formula & case & theory & result \\
\hline
Mg in place of one Ni atom 3.4 Å below the ferromagnetic Ni(100) surface & - & rev-vdW-DF2 & vertical offset of Mg above the highest atoms of the clean substrate -3.42 angstrom; off-centre displacement of the magnesium atom 0.03 angstrom; nearest-neighbor Mg–Ni distance 2.50 angstrom; AIM atomic charge q_Mg 1.50 e; magnetic moment change of the slab -1.8 μ_B; max. host atom displacement 0.09 angstrom \\
Si/Ti-terminated TiSi(210) with one Si atom 5.0 Å below the surface replaced by Mg & axes b < c < a & rev-vdW-DF2 & vertical offset of Mg above the highest atoms of the clean substrate -4.95 angstrom; off-centre displacement of the magnesium atom 0.17 angstrom; nearest-neighbor Mg–Si distance 2.49 angstrom; nearest-neighbor Mg–Ti distance 2.61 angstrom; AIM atomic charge q_Mg 1.15 e; max. host atom displacement 0.22 angstrom \\
ZrSi2(021) slab with one Mg atom substituted at the Zr site 4.3 Å below its Si-terminated surface & axes c < a < b & rev-vdW-DF2 & vertical offset of Mg above the highest atoms of the clean substrate -4.31 angstrom; off-centre displacement of the magnesium atom 0.06 angstrom; nearest-neighbor Mg–Si distance 2.72 angstrom; AIM atomic charge q_Mg 1.56 e; max. host atom displacement 0.03 angstrom \\